First-principles data

## cubic GaP [F4̄3m], Mn on Ga's site at the antiphase boundary on (110), translated along the interface relative to the ideal geometry, total charge -1
PBEsol on rescaled r²SCAN geometries (VASP) results
remark: not checked against measurements; the reference site may not be converged
segregation energy (on the site nearest the fault plane, negative if bound): 0.377 eV
segregation energy (on the lowest site near the fault, negative if bound): -0.113 eV

## gaseous InBr3(NMe3)
PBE0-D3(BJ) results
In-Br distance (centre to ligand): 2.478 Å
In-N distance (centre to ligand): 2.292 Å
intrinsic atomic orbital charge on the central In: 0.76 e
Bader charge on the central In: 1.49 e

## Si(CH₃)₄ + SiH₂Cl₂ → SiCl(CH₃)₃ + SiH₂ClCH₃ (gas-phase ligand exchange)
transition-state theory with Eckart tunneling on CCSD(T)//ωB97X-D3(BJ) results
remark: not checked against measurements
log10 of the rate constant in cm³ molecule⁻¹ s⁻¹ (100 °C, high-pressure limit): -48.6
log10 of the rate constant in cm³ molecule⁻¹ s⁻¹ (200 °C, high-pressure limit): -41.5
log10 of the rate constant in cm³ molecule⁻¹ s⁻¹ (300 °C, high-pressure limit): -36.8
log10 of the rate constant in cm³ molecule⁻¹ s⁻¹ (400 °C, high-pressure limit): -33.5

## SiO₂ on Si₀.₇₅Ge₀.₂₅(001) biaxially strained to the Si lattice constant, O atom (bonded to 2 Si at 1.63 to 1.64 Å with an angle of 134°; 4.0 Å from the defect's centre; 2.5 Å into the amorphous SiO2 from the interface) at an O vacancy (charge 0; 5.6 Å into the amorphous SiO2 from the interface) in a stack
PBEsol ΔSCF on HSE06 geometries results
remark: atoms' shifts narrowly missed their lab check; one small model of the interface; the alloy is an ordered stand-in
core-level O 1s binding-energy shift (relative to the same atom without the defect): 0.03 eV
initial-state part of the O 1s shift (relative to the same atom without the defect): 0.08 eV
final-state (screening) part of the O 1s shift (relative to the same atom without the defect): -0.05 eV

## gas-phase reaction V(NtBu)(NH2)3 → V(NtBu)(NH2)2 + NH2
ωB97M(2)//PBE0-D3(BJ) results
remark: not checked against measurements
bond dissociation enthalpy at 298 K: 339.3 kJ/mol

## amorphous InZnO_x (In/Zn = 5/1), In atom (bonded to 5 O and 1 H; to 6 O without the defect; 1.95 Å from the defect) at an O vacancy holding two H (charge +2; as one H on metal and a hydroxyl; the missing O was bonded to 4 In and 1 Zn; nearest metals Zn at 2.0 Å, In at 2.3 Å, In at 2.6 Å, In at 2.7 Å and In at 2.8 Å)
LAK on r²SCAN geometries results
remark: such values missed their lab check, which had only other elements; a learned potential made the glass
quadrupole coupling C_Q of ¹¹⁵In: -104 MHz

## Hf(OMe)4 adsorbed on amorphous SiO2 with 4.1 OH per nm², adsorbed without dissociation, 0.69/nm²
rev-vdW-DF2//r²SCAN+rVV10 results
remark: the same calculation in r2SCAN+rVV10 missed its lab check; one small patch, and a learned potential made the glass; counts from the monomer, though the vapour can be largely dimers; the surface is metastable, as it has a lower form
adsorption energy (negative if bound): -1.18 eV

## fragmentation of surface-bound Ta((CH₃)₃CN) into adsorbed atomic tantalum and adsorbed (CH₃)₃CN on the aluminum-terminated Al₃Ta(110) facet
r²SCAN+rVV10//rev-vdW-DF2 results
remark: this method puts whole depositions too far uphill
reaction energy (each species adsorbed separately): 0.84 eV

## La substituting for Hf at a (011)-oriented head-to-tail 90° domain wall in ferroelectric orthorhombic Hf₀.₅Zr₀.₅O₂ (Pca21), a twin that exchanges b and c, by the operation (a,c,b), cations ordered in planes that alternate along a, charge -1, defect at (0, 0, 0) of the non-polar parent's cell, one defect per 75 Å² of wall
r²SCAN on r²SCAN+rVV10 geometries results
remark: not checked against measurements; the periodic cell distorts the wall's potential step; uncorrected for its images' field, which can attract the wall
size of its energy difference between the two domains: 0.001 eV

## β-Si₃N₄(0001) (6.0 OH/nm², 6.0 NH/nm²), surface N atom (bonded to 3 Si; 1.2 Å below the surface's top heavy atom; one of 3 alike)
PBEsol ΔSCF on r²SCAN+rVV10 geometries results
remark: its lab check passed, but had no case like this; the surface is metastable, as it has a lower form
core-level N 1s binding energy (from the vacuum level, calibrated to one measured line): 403.10 eV
core-level N 1s binding-energy shift (relative to the substrate's own line): 0.18 eV

## hexagonal MoP [P6̄m2], free-standing 1.11 nm thick (0001) film, 7 atomic layers thick, Mo-terminated top and bottom, top side covered with 5.5 ordered N adatoms per nm², current in the [112̄0] direction at 300 K
PBEsol + non-self-consistent spin-orbit coupling on rescaled r²SCAN geometries results
remark: not checked against measurements
ballistic conductance per width (Fermi level shifted by -0.2 eV): 7.37 G₀/nm
ballistic conductance per width (Fermi level shifted by -0.1 eV): 6.98 G₀/nm
ballistic conductance per width (Fermi level shifted by +0.1 eV): 6.14 G₀/nm
ballistic conductance per width (Fermi level shifted by +0.2 eV): 5.12 G₀/nm

## trigonal Nb₂N [P3̄1m], Nb vacancy hopping, matrix self-diffusion
optB86b-vdW on r²SCAN geometries results
remark: not checked against measurements; activation energies built on it missed their lab check
migration barrier (within the (001) plane): 3.09 eV
upper bound on the migration barrier (in all three dimensions): 3.66 eV